{"compound": "As1 F6 Li1 Rb2", "space_group": "Fm-3m", "method": "DFT (r2SCAN)", "mean electronic relative permittivity": 2.470, "long-wavelength refractive index (mean over directions)": 1.572, "birefringence (extraordinary less ordinary index)": 0.000}
{"compound": "Al2 Hf1 O5", "space_group": "Cmcm", "method": "DFT (LDA)", "mean electronic relative permittivity": 3.610, "long-wavelength refractive index (mean over directions)": 1.900}